{"formula": "HfScTi2Si4", "sg": "Pm", "xc": "DFT (PBEsol)", "D(E) averaged from about 0.2 eV below to about 0.2 eV above EF [states/eV per atom]": 0.468}
{"formula": "Cu6SnSb", "sg": "Pmm2", "case": "+1.5% uniaxial strain along [001]", "xc": "DFT (r2SCAN)", "D(E) averaged from about 0.2 eV below to about 0.2 eV above EF [states/eV per atom]": 0.210}
{"formula": "Mn3Fe3Ni4", "sg": "P4/mmm", "case": "uniaxial strain ε = +1.2% along [110]", "xc": "DFT (PBEsol)", "remark": "doubtful", "D(E) averaged from about 0.2 eV below to about 0.2 eV above EF [states/eV per atom]": 1.172, "spin polarisation near the Fermi level [%]": 32.19, "maximum local spin moment [μ_B]": 2.478, "strain energy Es [meV atom⁻¹]": 0.861, "σ (uniaxial, tension positive) [GPa]": 2.163}
{"formula": "CoNiSi", "sg": "F-43m", "case": "keeping the PtNiSi lattice", "xc": "DFT-LDA", "D(E) averaged from about 0.2 eV below to about 0.2 eV above EF [states/eV per atom]": 1.737, "Fermi-surface average of vF [10⁵ m/s]": 1.820, "spin polarisation near the Fermi level [%]": -64.27, "maximum local spin moment [μ_B]": 1.157}
{"formula": "In4AsN3", "sg": "Cm", "xc": "DFT (r2SCAN)", "D(E) averaged from about 0.2 eV below to about 0.2 eV above EF [states/eV per atom]": 0.090}
{"formula": "Ba2NbSnO6", "sg": "P4/mmm", "case": "keeping the Pb2NbSnO6 lattice", "xc": "DFT (PBE)", "D(E) averaged from about 0.2 eV below to about 0.2 eV above EF [states/eV per atom]": 0.254}
{"formula": "C15 ZrNi2", "xc": "rSCAN", "D(E) averaged from about 0.2 eV below to about 0.2 eV above EF [states/eV per atom]": 0.938}
{"formula": "CrZrCN", "sg": "P4/mmm", "xc": "revTPSS", "remark": "not the ground state", "D(E) averaged from about 0.2 eV below to about 0.2 eV above EF [states/eV per atom]": 0.351, "Fermi-surface average of vF [10⁵ m/s]": 3.902, "spin polarisation near the Fermi level [%]": 47.71, "maximum local spin moment [μ_B]": 2.514}
{"formula": "FeS", "sg": "P63/mmc", "xc": "DFT (PBEsol)", "D(E) averaged from about 0.2 eV below to about 0.2 eV above EF [states/eV per atom]": 1.000, "Fermi-surface average of vF [10⁵ m/s]": 2.795}
{"formula": "Pt4SiPb3", "sg": "Pm", "xc": "DFT (r2SCAN)", "D(E) averaged from about 0.2 eV below to about 0.2 eV above EF [states/eV per atom]": 0.365}
{"formula": "CoNiO4", "case": "isolated sheet, uniaxial ε = -2% along the shortest lattice translation", "xc": "DFT (PBE)", "D(E) averaged from about 0.2 eV below to about 0.2 eV above EF [states/eV per atom]": 0.422, "spin polarisation near the Fermi level [%]": -95.88, "maximum local spin moment [μ_B]": 0.751}
{"formula": "CuInSe2", "sg": "R3m", "case": "(10-10) biaxial strain, ε = -0.75%", "xc": "DFT (PBE)", "D(E) averaged from about 0.2 eV below to about 0.2 eV above EF [states/eV per atom]": 0.143, "strain energy Es [meV atom⁻¹]": 0.745, "half-trace of the in-plane stress tensor (compression negative) [GPa]": -0.611, "Fermi-surface average of vF [10⁵ m/s]": 2.850}